adsorbate-free β-Si3N4(0001), C atom (bonded to H and 2 C, and to N of the surface) of intact adsorbed Ru(EtCp)2, coverage 0.67 per nm² / r²SCAN on r²SCAN+rVV10 geometries (remark: the surface is metastable, as it has a lower form; partly dissociated, with a bond stretched by over 18%) / ground-state q_Bader(C) 0.39 e / Bader charge of C with the core hole (hole charge included) -0.65 e / extra electrons in the adsorbate's Bader volumes with the core hole relative to the ground state (overestimate of charge transfer) 0.67
amorphous oxide with a metal composition of In:Ga:Zn = 2:1:2, O atom (bonded to 2 In, 1 Ga and 1 Zn; 2.91 Å from the defect) at an O vacancy (charge 0; the missing O was bonded to 1 In, 1 Ga and 1 Zn; nearest metals Ga at 1.6 Å, In at 1.6 Å, Zn at 2.0 Å, In at 3.3 Å and Zn at 3.4 Å) / LAK on r²SCAN geometries (remark: such values missed their lab check; a learned potential made the glass) / ¹⁷O QCC (C_Q) 2.23 MHz
first activated complex formed as HF breaks the Si–N bond of Si(OH)3–NHSi(NH2)3 (a cluster mimicking silicon nitride) in aqueous medium, 3 further explicit waters, etchant at 1 mol/L, associative path; at this point: Si-F forms / B3LYP-D4/C-PCM / Si-N bond distance (bond to the leaving group) 1.870 Å / magnitude of the imaginary vibrational frequency 182 cm^-1 / forming Si–F bond distance 2.336 Å / angle between the forming bond and the leaving-group bond 180 °
the aqueous cleavage of the Si-Cl bond of Si(SiH3)3-Cl (a cluster model of silicon after a halogen's etch) by HF, 4 further explicit waters, etchant at 1 mol/L, associative path / PBE0-D3(BJ)/SMD//B3LYP-D4 (remark: this method missed its lab check) / G(reactant complex) − G(separated reactants) at 25 °C 29.7 kJ mol⁻¹ / relative Gibbs energy of TS1 (Si-F bond forming and H transfer, 25 °C, separated reactants taken as zero) 37.4 kJ mol⁻¹ / Gibbs energy of the addition intermediate at 25 °C measured from the isolated reactants 16.7 kJ mol⁻¹ / ΔG(isolated reactants → transition state 2) for cleavage of the Si–Cl bond at 25 °C 46.8 kJ mol⁻¹ / Gibbs free energy change from the separated reactants to the product complex at 25 °C -3.4 kJ mol⁻¹
(101) face of α-cristobalite (SiO2) bearing 4.9 single silanols (≡Si–OH) per square nanometre, reaction O-Ta(NMe2)4* → O-TaH(NMe2)3* + MeN=CH2 (β-hydride elimination; following O-H* + Ta(NMe2)5 → O-Ta(NMe2)4* + HNMe2; the grafted Ta is bonded to one O of the surface), 1.63 nm² cell / HSE06-D3(BJ)//r²SCAN+rVV10 (remark: not checked against measurements) / energy of reaction including desorption of the gaseous product 2.19 eV / reaction energy at the most stable site found, to the separated products 1.89 eV / ΔE_rxn to the adsorbed products, prior to product desorption 1.80 eV / desorption energy of the gaseous byproduct 0.39 eV
V_O + F near the interface of a-HfO2 on a-SiO2 (model 2), 0.3 Å into the amorphous HfO2 from interface 1 / hybrid DFT (HSE06) (remark: one site in one model; a lower structure may be missing; not checked against measurements) / detachment energy of fluorine as a free atom when the Fermi level lies at the valence band edge of amorphous HfO2 2.37 eV / energy required to remove the F atom to a free atom, with the Fermi level at midgap of amorphous HfO2 5.15 eV
4H-silicon carbide (P63mc), point defect Sc_Si, 4H polytype, charge 0, spin 1/2, on the quasi-cubic site of Si, about Cs symmetry, nucleus: Sc with 4 C at 2.10 to 2.16 Å, part of the defect, 2.16 Å from the atom with the most spin / hybrid DFT (HSE06) (remark: transition-metal guests' couplings missed their lab check) / ⁴⁵Sc hyperfine tensor eigenvalue closest to zero -13.2 MHz / ⁴⁵Sc A-tensor principal component of intermediate magnitude -20.8 MHz / eigenvalue of the hyperfine matrix A(⁴⁵Sc) with the largest absolute value 77.3 MHz / core spin-polarisation part of the isotropic HFCC of scandium-45 -16.1 MHz
amorphous oxide of In and Zn in the atomic ratio 2:1, In atom (bonded to 5 O at 2.07 to 2.26 Å), defect-free, quenched sample 4 / LAK on r²SCAN geometries (remark: such values missed their lab check, which had only other elements; a learned potential made the glass; the sign means little, as η is near 1) / indium-115 quadrupolar coupling C_Q 230 MHz
SiO2/4H-SiC stack with (0001) and (000-1) interfaces, C atom (bonded to 1 H at 1.09 Å and 3 Si at 1.99 to 2.01 Å; 3.7 Å from the defect's centre; 0.5 Å into the amorphous SiO2 from the interface at the Si face (0001) of 4H-SiC) at an O vacancy (charge 0; 2.7 Å into the amorphous SiO2 from the interface at the Si face (0001) of 4H-SiC) in a stack / PBEsol ΔSCF on HSE06 geometries (remark: atoms' shifts narrowly missed their lab check; one small model of the interface; includes this model's interface dipole) / C 1s XPS chemical shift from the mean binding energy in the defect-free 4H-SiC interior 0.36 eV / C 1s core-level shift in the initial-state approximation, relative to the average for atoms inside the 4H-SiC in the absence of the defect 0.56 eV / screening contribution to the C 1s binding-energy shift, referenced to the average peak position inside the 4H-SiC without the defect -0.20 eV
CH3CHCHC(CH3)O adsorbed on Al-terminated NiAl(100) / rev-vdW-DF2 / closest C(ads)–Al(surf) contact 2.04 Å / closest O(ads)–Al(surf) contact 1.82 Å / maximum C–C bond distance in the adsorbate 1.53 Å / adsorbate C–O bond length 1.33 Å
amorphous oxide of Ga and Zn in the atomic ratio 1:5, Ga atom (bonded to 4 O; 3.61 Å from the defect) at an O vacancy (charge +2; the missing O was bonded to 4 Zn; nearest metals Zn at 1.6 Å, Zn at 1.9 Å, Zn at 2.2 Å, Zn at 2.5 Å and Zn at 3.1 Å) / HSE06 on r²SCAN geometries (remark: such values missed their lab check; a learned potential made the glass; includes a lasting rearrangement of the glass) / C_Q(⁷¹Ga) 13.9 MHz
amorphous oxide of In and Ga in the atomic ratio 1:2, O atom (bonded to 1 In and 2 Ga; 3.47 Å from the defect) at an O vacancy (charge +2; the missing O was bonded to 2 In and 1 Ga; nearest metals In at 2.1 Å, Ga at 2.2 Å, In at 2.5 Å, In at 2.9 Å and In at 3.1 Å) / LAK on r²SCAN geometries (remark: such values missed their lab check; a learned potential made the glass; includes a lasting rearrangement of the glass) / ¹⁷O QCC (C_Q) 5.84 MHz
ferroelectric orthorhombic hafnia, Zr_Hf-Ta_Hf pair, charge -1, spin 1, about C1 symmetry, nucleus: O with 2 Hf at 2.08 to 2.09 Å and 1 Ta at 2.12 Å, 2.12 Å from the atom with the most spin / hybrid DFT (HSE06) (remark: the electron may be partly the host's own) / net p-electron spin within the atom's projector augmented-wave sphere 0.002 electrons
anatase titania (I41/amd), vanadium at the Ti position, net spin 1 μB at charge 0 and 2 μB at charge -1 / DFT (r2SCAN) (remark: from an extrapolated curve; such barriers missed their lab check, and real ones can be far lower) / classical barrier for electron capture at charge state 0 (configuration-coordinate diagram) 0.10 eV / Marcus barrier for electron capture in charge state 0 0.11 eV
the reaction Mo(PF3)6* → Mo(PF3)5* + PF3* on Mo/N-terminated β-Mo2N(001) / r²SCAN+rVV10//rev-vdW-DF2 (remark: the same calculation in rev-vdW-DF2 missed its lab check; a lower path, on which other bonds change too, may exist; only an estimate, as no saddle converged; further bonds break past the saddle) / Ea from the adsorbed reactant 0.64 eV / transition-state energy relative to the gas-phase reactant -0.26 eV
clean α-Al2O3(0001) surface, F atom (in F3S; bonded to S; F-S 1.60 Å) of reacted SF4 (split into F3S (on O) and F (on Al)), coverage 0.73 per nm² / PBEsol ΔSCF on r²SCAN+rVV10 geometries (remark: not checked against measurements; other products may be lower) / EB(F 1s) minus mean EB of the 4 F bonded to S in gaseous SF4 -1.92 eV
Mo(acac)3(ads) on Mo(110) at a precoverage of 11.4 Si nm⁻², 1.75 nm² cell, acac: acetylacetonate / rev-vdW-DF2 / net charge of the adsorbed species by Bader analysis -1.34 e / work-function difference between the surface with and without the adsorbate -1.46 eV / highest-frequency harmonic mode of the adsorbate 3111 cm^-1
missing oxygen atom with 2 added hydrogen atoms near the GaN(0001)/Al2O3 interface, 2.7 Å into the amorphous Al2O3 from interface 1, the Ga face, (0001), of GaN against Al2O3 / hybrid DFT (HSE06) (remark: one site in one model; a metastable level; this method missed its lab check) / Fermi level position above the GaN VBM where the stable charge state changes between +1 and 0 0.59 eV
3C-gallium(III) phosphide, point defect Cd_Ga, charge -1, atom: P with 3 Ga at 2.32 Å and 1 Cd at 2.49 Å, 2.5 Å from the defect / HSE06 ΔSCF on r²SCAN geometries (remark: such values missed their lab check, which had only other elements; one k-point can split like atoms by about 0.3 eV) / binding-energy shift of the P 2p photoemission peak from its position in the defect-free material -0.72 eV
unmodified RuAl (110) surface, ordered monolayer of the sulfonic acid C10H5F17O3S (R-SO3H → RSO3* + ½ H2, R = 1H,1H,2H,2H-perfluorodecyl), 2.28 molecules per nm², 2 per cell / optB88-vdW on rev-vdW-DF2 geometries (remark: not checked against measurements; r2SCAN+rVV10's magnetism here may be an artefact; noisy by about 0.05 eV) / φ (uncoated substrate) 4.93 eV
rutile GeO2 (P42/mnm) with a 4.17% W fraction on the Ge sublattice (1.5×10²¹ cm⁻³), periodic array of neutral dopants, at the undoped r2SCAN lattice, site symmetry mmm, no spin-orbit coupling / HSE06 on r²SCAN geometries (remark: not checked against measurements; another form is close in energy, and other methods may prefer it) / average energy above EV of the second-lowest minority-spin W d-derived level in the CB 5.98 eV / minimum of the second-lowest minority-spin W d-derived conduction-band level relative to the valence band maximum 5.83 eV / top of the second-lowest minority-spin W d state within the conduction band, measured from the VBM 6.26 eV / fractional occupancy of the second-lowest W d-derived level in the conduction band, minority spin 0.0 % / W character of the second-lowest minority-spin W-d level in the CB 63 %
pristine C54 TiSi2(001), C atom (in CF; bonded to F, and to 2 Si and 2 Ti of the surface) of reacted CF2 (split into CF (on Si and Ti) and F (on Ti)), coverage 0.64 per nm² / PBEsol ΔSCF on r²SCAN+rVV10 geometries (remark: its lab check passed, but had no case like this; the thin slab distorts; the surface is metastable, as it has a lower form; other products may be lower) / binding energy of the C 1s photoemission line (zero at the Fermi level, calibrated using one measured line) 284.94 eV
a-InGaZnO4 (6.9 OH/nm²), band of the O-H stretch of weakly hydrogen-bonded OH bonded to Ga (one mode per cell) at the reacting site before the step O-H* + HfCl4 → O-HfCl3* + HCl, 1.2 nm² cell / r²SCAN+rVV10 (remark: such values missed their lab check in r2SCAN+rVV10; one small patch, and a learned potential made the glass; rough for a hydrogen-bonded group) / anharmonic wavenumber ν̃_anh (Morse approximation) 3491 cm^-1
Al(CH3CH(CH2)CH3)2(iPr-amd) adsorbed on Al/Cu-terminated η2-CuAl(001) (axes b < c < a), iPr-amd: N,N'-diisopropylacetamidinate / r²SCAN+rVV10//rev-vdW-DF2 (remark: the same calculation in rev-vdW-DF2 missed its lab check; some starts fell apart, so it may be short-lived) / surface binding energy of the adsorbate, Eb (negative if bound) -1.44 eV / formation energy relative to Al(s), CH4(g), NH3(g) and H2(g) 10.58 eV
P42/nmc Hf0.5Zr0.5O2 with 3.12% of the anion sites occupied by N and 3.12% by F, stress-free, one quasi-random Hf16Zr16O60N2F2 cell / DFT-PBEsol (remark: the same calculation in r2SCAN+rVV10 missed its lab check; the tetragonal cell is distorted, and is tetragonal only on average) / mean static k value at fixed strain 43.0 / lowest principal low-frequency permittivity at constant strain, electronic plus ionic 21.0 / intermediate principal component of the static permittivity tensor (clamped) 44.5 / largest principal static εr at constant strain 63.4
WF6(ads) → WF5(ads) + F(ads) on tetragonal WSi2(112) (Si termination, Si precoverage 14.5 nm⁻²), 1.24 nm² cell / optB88-vdW//rev-vdW-DF2 (remark: the same calculation in rev-vdW-DF2 missed its lab check on clean surfaces' barriers; the search may have missed a lower arrangement of the layer; the saddle is mainly another motion than the bond's breaking; it binds differently on the clean surface; the clean surface's value is doubtful) / ETS(covered) − ETS(clean), both relative to the gas phase 0.53 eV
substrate-free Hf0.5Zr0.5O2 film with a thickness of 6 cation layers, cut parallel to the (010) plane of the polar Pca21 crystal, polar axis c, Hf and Zr in alternate planes, 2×1 cell, bare, doped with 2 Y for Hf and 1 O vacancy per 53 Å² cell, dopants in the outermost cation layer / one-shot HSE06 on r²SCAN+rVV10 orbitals and geometries (remark: the same calculation in r2SCAN+rVV10 missed its lab check; includes a rearrangement of a face with the dopants in the middle) / Y seg. energy vs. mid-slab position (favourable when negative) 0.156 eV per Y
Al (Fm-3m), Re on Al's site at the 1/2⟨110⟩ 60° dislocation, Burgers vector 1/2⟨110⟩, line along ⟨110⟩, glide plane (111), one defect per 8.5 Å of line / DFT-PBEsol (remark: the same calculation in r2SCAN missed its lab check) / defect–dislocation binding energy, positive for attraction 0.13 eV
reaction Hf(CH3)(NH3)Cp2* → Hf(CH3)Cp2* + NH3* on Hf/N-terminated HfN(100) / optB88-vdW//rev-vdW-DF2 (remark: the same calculation in rev-vdW-DF2 missed its lab check) / Ea from the adsorbed reactant 0.35 eV
Y2O3 in non-crystalline form, one H2 molecule, at one cell's bottleneck, in a ring of 4 Y and 4 O atoms, centred 1.95 Å from the nearest atom of the undisturbed glass, closest contact H to O 1.77 Å / r²SCAN on r²SCAN+rVV10 geometries (remark: not checked against measurements; a learned potential made the glass; for the intact gas, which may also react with the glass) / bottleneck energy of the easiest permeation path through the glass, relative to the permeant in vacuum 0.77 eV / diffusion energy barrier ΔE_diff (top of the easiest pathway through the glass, with the lowest-energy site as zero) 0.65 eV
amorphous oxide of In and Zn in the atomic ratio 5:1, O atom (bonded to 4 In; 2.87 Å from the defect) at an O vacancy (charge 0; the missing O was bonded to 3 In; nearest metals In at 1.5 Å, In at 1.9 Å, In at 2.7 Å, In at 2.8 Å and Zn at 2.9 Å) / DFT (r2SCAN) (remark: not checked against measurements; a learned potential made the glass; with the core hole its sign may differ) / O 1s BE shift (initial state only) vs. mean O BE of the defect-free film 0.71 eV / initial-state contribution to the O 1s binding energy shift, referenced to the same atom with no defect present 0.22 eV
zinc-blende SiGe (F-43m), Re on Si's site, an ordered alloy, charge 0, spin 1/2, about D2d symmetry, nucleus: Si with 4 Ge at 2.40 to 2.41 Å, 3.94 Å from the atom with the most spin, mean of 4 alike / r²SCAN on HSE06 geometries / site spin magnetisation (Voronoi-cell integration) -0.005 electrons